Simulation summary

Within r2SCAN+rVV10//rev-vdW-DF2, an adlayer of NiCp on Al-terminated NiAl(100) (surface cell area 1.49 nm²) (remark: not checked against measurements) is found to have an E_form per adsorbate (mean, 0.7 nm⁻², reference states Ni(s), CH4(g), H2(g)) of 4.08 eV, an E_form per adsorbate (mean, 1.3 nm⁻², reference states Ni(s), CH4(g), H2(g)) of 4.16 eV, an E_form per adsorbate (mean, 2.0 nm⁻², reference states Ni(s), CH4(g), H2(g)) of 4.22 eV, an E_form per adsorbate (mean, 2.7 nm⁻², reference states Ni(s), CH4(g), H2(g)) of 4.28 eV, an E_form per adsorbate (mean, 3.3 nm⁻², reference states Ni(s), CH4(g), H2(g)) of 4.56 eV and an E_form per adsorbate (mean, 4.0 nm⁻², reference states Ni(s), CH4(g), H2(g)) of 5.02 eV.
an adlayer of CH3O on Si/Ti-terminated Ti5Si3(0001) (1.44 nm² cell) was studied in rev-vdW-DF2 (remark: not checked against measurements; the surface itself rearranges; the program warned about an electronic state), where its average formation energy per adsorbate at a coverage of 9.7 nm⁻², relative to gas-phase CH4, H2O and H2 equals -0.06 eV.
CN adlayer on the Al-terminated Ni2Al3 (10-11) facet (surface cell area 1.21 nm²) was studied in rev-vdW-DF2 (remark: not checked against measurements; the surface itself rearranges; may be far too high, as forms that rebuild the surface were set aside), where its average formation energy per adsorbate at a coverage of 10.8 nm⁻², relative to gas-phase CH4, NH3 and H2 equals 2.58 eV.
Within optB88-vdW//rev-vdW-DF2, an atomic Rh adlayer on rhodium (100) (surface cell area 1.16 nm²) (remark: not checked against measurements) is found to have a mean formation energy per adsorbate at 0.9 per nm², against Rh(s) of 0.76 eV, a mean formation energy per adsorbate at 13.8 per nm², against Rh(s) of -0.01 eV and a mean formation energy per adsorbate at 17.2 per nm², against Rh(s) of 0.10 eV.
an adlayer of CHC on Al/Cu-terminated η2-CuAl(001) (axes b < c < a) (1.23 nm² cell) was studied in optB88-vdW//rev-vdW-DF2 (remark: not checked against measurements; the surface itself rearranges), where its mean formation energy per adsorbate at 4.1 per nm², against CH4(g) and H2(g) equals 3.52 eV, its mean formation energy per adsorbate at 5.7 per nm², against CH4(g) and H2(g) equals 3.52 eV, its mean formation energy per adsorbate at 8.1 per nm², against CH4(g) and H2(g) equals 3.63 eV, its mean formation energy per adsorbate at 9.7 per nm², against CH4(g) and H2(g) equals 3.72 eV and its mean formation energy per adsorbate at 10.6 per nm², against CH4(g) and H2(g) equals 3.78 eV.
Ir(100) slab with a SiF adsorbate layer (surface cell area 1.19 nm²) was studied in RPBE//rev-vdW-DF2 (remark: a forced packing, past saturation), where its average formation energy per adsorbate at a coverage of 13.4 nm⁻², relative to gas-phase HF, SiH4 and H2 equals -2.29 eV.
Within RPBE//rev-vdW-DF2, an adlayer of C2H5 on Al/Cu-terminated θ-CuAl2(101) (1.41 nm² cell) (remark: not checked against measurements) is found to have a mean formation energy per adsorbate at 0.7 per nm², against CH4(g) and H2(g) of 1.50 eV, a mean formation energy per adsorbate at 2.1 per nm², against CH4(g) and H2(g) of 1.56 eV, a mean formation energy per adsorbate at 3.6 per nm², against CH4(g) and H2(g) of 1.57 eV, a mean formation energy per adsorbate at 4.3 per nm², against CH4(g) and H2(g) of 1.63 eV, a mean formation energy per adsorbate at 5.0 per nm², against CH4(g) and H2(g) of 1.72 eV and a mean formation energy per adsorbate at 6.4 per nm², against CH4(g) and H2(g) of 1.94 eV.
an adlayer of CHC on Al-terminated D023-ZrAl3(110) (1.47 nm² cell) was studied in RPBE//rev-vdW-DF2 (remark: not checked against measurements; the surface itself rearranges), where its mean formation energy per adsorbate at 5.4 per nm², against CH4(g) and H2(g) equals 3.68 eV, its mean formation energy per adsorbate at 6.8 per nm², against CH4(g) and H2(g) equals 3.76 eV, its mean formation energy per adsorbate at 8.2 per nm², against CH4(g) and H2(g) equals 3.87 eV and its mean formation energy per adsorbate at 11.6 per nm², against CH4(g) and H2(g) equals 4.10 eV.